{"formula": "Ru2Si3", "sg": "Pbcn", "xc": "r2SCAN", "lattice vibrational free energy at 50 K [meV per atom]": 52, "lattice vibrational free energy at 100 K [meV per atom]": 50, "lattice vibrational free energy at 200 K [meV per atom]": 40, "lattice vibrational free energy at 298 K [meV per atom]": 22, "lattice vibrational free energy at 600 K [meV per atom]": -75, "lattice vibrational free energy at 1000 K [meV per atom]": -261}
{"formula": "ThCr2Si2-type BaRh2As2", "sg": "I4/mmm", "xc": "r2SCAN", "electron-phonon resistivity at 300 K [μΩ-cm]": 39.0}
{"formula": "trigonal MoS₂Se₄W₂", "sg": "P3m1", "case": "electrons in the conduction band", "xc": "r²SCAN + SOC", "remark": "The undoped crystal's own electrons and holes change the coefficient by 10 μV/K or more up to 10¹⁸ per cm³ at 600 K and up to 10¹⁹ at 900 K, and the second set's often at heavier doping and lower temperature too. Those values hang on the gap, and on giving electrons and holes the same relaxation time. r2SCAN usually makes a gap too narrow. HSE06 gives these bands a gap of 0.84 eV", "Seebeck coefficient α for a doping density of 1e+18/cm³ at 900 K [μV/K]": -234, "Seebeck coefficient α for a doping density of 1e+19/cm³ at 900 K [μV/K]": -354, "Seebeck coefficient α for a doping density of 1e+20/cm³ at 900 K [μV/K]": -182, "Seebeck coefficient α for a doping density of 1e+21/cm³ at 900 K [μV/K]": -86}
{"formula": "monoclinic CuSScSe", "sg": "C2/m", "case": "electrons in the conduction band", "xc": "HSE06 + SOC", "Seebeck coefficient α for a doping density of 1e+18/cm³ at 900 K [μV/K]": -733, "Seebeck coefficient α for a doping density of 1e+19/cm³ at 900 K [μV/K]": -535, "Seebeck coefficient α for a doping density of 1e+20/cm³ at 900 K [μV/K]": -338, "Seebeck coefficient α for a doping density of 1e+21/cm³ at 900 K [μV/K]": -159}